amorphous In-Zn mixed oxide with a molar In-to-Zn ratio of 1:2, O atom (bonded to 1 In and 3 Zn; 3.13 Å from the defect) at an O vacancy holding one H (charge +1; as H on metal; the missing O was bonded to 2 In and 2 Zn; nearest metals Zn at 1.9 Å, In at 2.3 Å, Zn at 2.6 Å, In at 2.7 Å and Zn at 3.1 Å)
functional: LAK on r2SCAN geometries
remark: such values missed their lab check; a learned potential made the glass
¹⁷O C_Q: -3.04 MHz

amorphous In-Ga mixed oxide with a molar In-to-Ga ratio of 1:2, O atom (bonded to 2 In and 1 Ga; 3.08 Å from the defect) at an O vacancy with one H 3.6 Å away (charge -1; as H on metal; the missing O was bonded to 1 In and 2 Ga; the metals nearest to the vacant site are In at 1.5 Å, Ga at 1.7 Å, In at 2.5 Å, Ga at 3.0 Å and Ga at 3.3 Å)
functional: r²SCAN
remark: such values missed their lab check; a learned potential made the glass; metals trap two of the electrons, and in HSE06 such forms are almost never as stable as charge +1
¹⁷O C_Q: 5.69 MHz
quadrupolar asymmetry: 0.34

a-In–Ga–Zn–O with cation ratio In:Ga:Zn = 1:4:1, O atom (bonded to 3 Ga; 3.34 Å from the defect) at an O vacancy holding one H (charge +1; as H on metal; the missing O was bonded to 1 In, 1 Ga and 1 Zn; nearest metals Ga at 1.9 Å, In at 2.2 Å, Zn at 2.2 Å, Ga at 3.4 Å and Ga at 3.6 Å)
functional: LAK on r2SCAN geometries
remark: such values missed their lab check; a learned potential made the glass
¹⁷O C_Q: 4.07 MHz

amorphous Ga-Zn mixed oxide with a molar Ga-to-Zn ratio of 5:1, O atom (bonded to 3 Ga; 3.03 Å from the defect) at interstitial H (charge -1; as a hydroxyl; nearest metals Ga at 2.3 Å, Ga at 2.4 Å, Ga at 2.6 Å, Zn at 2.7 Å and Ga at 3.1 Å)
functional: r²SCAN
remark: such values missed their lab check; a learned potential made the glass; metals trap two of the electrons
¹⁷O C_Q: 4.98 MHz
quadrupolar asymmetry: 0.28

amorphous Ga-Zn mixed oxide with a molar Ga-to-Zn ratio of 2:1, O atom (bonded to 3 Ga and 1 Zn; 3.37 Å from the defect) at interstitial H (charge -1; as a hydroxyl; nearest metals Ga at 2.4 Å, Ga at 2.4 Å, Ga at 2.7 Å, Zn at 2.8 Å and Ga at 3.1 Å)
functional: HSE06 on r2SCAN geometries
remark: such values missed their lab check; a learned potential made the glass; metals trap two of the electrons; includes a lasting rearrangement of the glass
¹⁷O C_Q: 2.09 MHz

a-In–Ga–Zn–O with cation ratio In:Ga:Zn = 3:2:1, O atom (bonded to 2 In and 1 Zn; to 3 In and 1 Zn without the defect; 2.21 Å from the defect) at interstitial H (charge -1; as H on metal; nearest metals In at 1.8 Å, In at 2.2 Å, Zn at 2.8 Å, In at 3.2 Å and Ga at 3.4 Å)
functional: r²SCAN
remark: such values missed their lab check; a learned potential made the glass; usually not the lowest form at this charge
¹⁷O C_Q: 5.36 MHz
quadrupolar asymmetry: 0.49

amorphous In-Zn mixed oxide with a molar In-to-Zn ratio of 1:3, O atom (neighbours Zn at 1.91 Å (which has 4 O), Zn at 1.94 Å (3 O), Zn at 2.00 Å (3 O), In at 2.16 Å (5 O); 2.59 Å from the defect) at an O vacancy holding one H (charge +1; as H on metal; the missing O was bonded to 1 In and 3 Zn; nearest metals Zn at 2.0 Å, Zn at 2.1 Å, In at 2.4 Å, Zn at 2.8 Å and Zn at 3.4 Å)
functional: r²SCAN
remark: such values missed their lab check; a learned potential made the glass
¹⁷O C_Q: -1.52 MHz
quadrupolar asymmetry: 0.71

amorphous In-Ga mixed oxide with a molar In-to-Ga ratio of 2:1, O atom (bonded to 1 In and 3 Ga; to 1 In and 2 Ga without the defect; 2.85 Å from the defect) at interstitial H (charge -1; as H on metal; nearest metals Ga at 1.5 Å, In at 2.5 Å, Ga at 2.6 Å, Ga at 3.1 Å and In at 3.4 Å)
functional: HSE06 on r2SCAN geometries
remark: such values missed their lab check; a learned potential made the glass; usually not the lowest form at this charge; includes a lasting rearrangement of the glass
¹⁷O C_Q: 3.90 MHz

amorphous In-Zn oxide (In:Zn = 5:1), O atom (bonded to 3 In and 1 Zn; 3.92 Å from the defect) at an O vacancy (charge +2; the missing O was bonded to 3 In; nearest metals In at 2.3 Å, In at 2.5 Å, In at 3.2 Å, In at 3.6 Å and In at 3.7 Å)
functional: r²SCAN
remark: such values missed their lab check; a learned potential made the glass; includes a lasting rearrangement of the glass
¹⁷O C_Q: 2.97 MHz
quadrupolar asymmetry: 0.15

amorphous In-Ga-Zn oxide (In:Ga:Zn = 4:1:1), O atom (bonded to 4 In; 2.77 Å from the defect) at interstitial H (charge -1; as a hydroxyl; nearest metals In at 2.5 Å, In at 2.7 Å, In at 2.8 Å, In at 3.2 Å and In at 3.3 Å)
functional: LAK on r2SCAN geometries
remark: such values missed their lab check; a learned potential made the glass; metals trap two of the electrons, and in HSE06 such forms are almost never as stable as charge +1; includes a lasting rearrangement of the glass
¹⁷O C_Q: 2.83 MHz

glassy InGaZnO4, O atom (bonded to 1 In and 2 Ga; 3.04 Å from the defect) at an O vacancy with one H 2.3 Å away (charge -1; as H on metal; the missing O was bonded to 3 In and 1 Ga; the metals nearest to the vacant site are In at 1.9 Å, In at 1.9 Å, Ga at 2.1 Å, In at 2.6 Å and Ga at 3.6 Å)
functional: LAK on r2SCAN geometries
remark: such values missed their lab check; a learned potential made the glass; it may ionize in a larger cell; metals trap two of the electrons, and in HSE06 such forms are almost never as stable as charge +1
¹⁷O C_Q: 5.38 MHz

a-In–Ga–Zn–O with cation ratio In:Ga:Zn = 2:1:1, O atom (bonded to 3 Ga; 3.37 Å from the defect) at an O vacancy with one H 2.9 Å away (charge -1; as H on metal; the missing O was bonded to 2 In, 1 Ga and 1 Zn; the metals nearest to the vacant site are Ga at 1.6 Å, In at 1.9 Å, Zn at 2.3 Å, In at 2.3 Å and Zn at 3.0 Å)
functional: HSE06 on r2SCAN geometries
remark: such values missed their lab check; a learned potential made the glass; it may ionize in a larger cell; metals trap two of the electrons, and in HSE06 such forms are almost never as stable as charge +1
¹⁷O C_Q: 4.45 MHz

a-In–Ga–Zn–O with cation ratio In:Ga:Zn = 1:3:2, O atom (bonded to 2 Ga and 1 Zn; 3.82 Å from the defect) at interstitial H (charge -1; as a hydroxyl; nearest metals Ga at 2.5 Å, Zn at 2.5 Å, Zn at 2.6 Å, Ga at 2.7 Å and In at 2.9 Å)
functional: LAK on r2SCAN geometries
remark: such values missed their lab check; a learned potential made the glass; metals trap two of the electrons, and in HSE06 such forms are almost never as stable as charge +1; includes a lasting rearrangement of the glass; the sign means little, as η is near 1
¹⁷O C_Q: 5.26 MHz

a-In–Ga–Zn–O with cation ratio In:Ga:Zn = 1:3:6, O atom (bonded to 1 Ga and 2 Zn; 2.94 Å from the defect) at interstitial H (charge +1; as a hydroxyl; nearest metals Zn at 2.4 Å, Zn at 2.4 Å, Zn at 2.5 Å, Ga at 2.6 Å and Zn at 2.6 Å)
functional: HSE06 on r2SCAN geometries
remark: such values missed their lab check; a learned potential made the glass; the sign means little, as η is near 1
¹⁷O C_Q: 4.93 MHz

amorphous In-Ga mixed oxide with a molar In-to-Ga ratio of 1:5, O atom (bonded to 3 Ga; 2.76 Å from the defect) at an O vacancy (charge 0; the missing O was bonded to 4 Ga; nearest metals Ga at 1.5 Å, Ga at 2.0 Å, Ga at 2.3 Å, Ga at 2.4 Å and Ga at 3.3 Å)
functional: r²SCAN
remark: such values missed their lab check; a learned potential made the glass; the sign means little, as η is near 1
¹⁷O C_Q: 4.49 MHz
quadrupolar asymmetry: 0.98

a-In–Ga–Zn–O with cation ratio In:Ga:Zn = 10:1:1, O atom (bonded to 3 In and 1 Zn; 2.89 Å from the defect) at interstitial H (charge -1; as H on metal; nearest metals In at 1.8 Å, In at 2.8 Å, Zn at 2.9 Å, Ga at 3.2 Å and In at 3.2 Å)
functional: r²SCAN
remark: such values missed their lab check; a learned potential made the glass; usually not the lowest form at this charge; includes a lasting rearrangement of the glass
¹⁷O C_Q: 1.23 MHz
quadrupolar asymmetry: 0.72